Computed values

| Crystal | Space group | Case | Theory | Remark | Substitution energy E_sub [eV] |
|---|---|---|---|---|---|
| SrRu2Ge2 | I4/mmm | As_Ge center, substituted fraction x = 1/10 | HSE06 | doubtful: it includes the strain energy of another functional's geometry | -0.66 |
| Sn5Ge7 | P-4m2 | In_Ge center (site 4 of 4), substituted fraction x = 1/14 | optB88-vdW | - | 0.34 |
| strontium orthostannate | P42/ncm | Cr_Sn center, substituted fraction x = 1/4 | HSE06 | doubtful: it includes the strain energy of another functional's geometry | -0.54 |
| SrAlGeH | P3m1 | Hg_Al center, substituted fraction x = 1/18 | r2SCAN+D3(BJ) | doubtful: it includes the strain energy of another functional's geometry | 1.35 |
| La4GeTe3 | Cmmm | As substituting for Ge, 1 in 4 | rev-vdW-DF2 | - | -1.23 |
| Mg3CdZn4S8 | P3m1 | Li_Mg center (site 1 of 3), substituted fraction x = 1/9 | PBEsol | - | 1.98 |
| Mg3YRhNi7 | Cm | Ca_Mg center (next to 1 Mg, 9 Ni, 3 Rh and 3 Y), substituted fraction x = 1/9 | optB88-vdW | doubtful: it includes the strain energy of another functional's geometry | -0.19 |
| Ba3ZrFe2O9 | P-3m1 | K substituting for Ba (site 2 of 2), 1 in 9 | HSE06 | doubtful: the cell isn't fully relaxed | 3.97 |